Calculated properties

r²SCAN gives Al at the Ge position (next to 6 Fe and 3 Mn) in MnFeGe (space group #157) (1 in 9) a density of states within about 0.4 eV of the Fermi level of 0.557 states/eV per atom, a spin polarisation near the Fermi level of -61.90 %, a net spin moment of the cell of 47.9 μB and a largest spin moment on one atom of 3.444 μB.